First-principles data

When the (0001) surface of wurtzite (P63mc) ZnO (with water at a chemical potential of -1.0 eV from a free molecule's energy at 0 K, lowest termination found, mean of both sides, with OH⁻ added on the polarization's positive face and H⁺ added on its negative one) is calculated with r²SCAN+rVV10 (remark: this method missed its lab check), the surface energy is 1.06 J/m².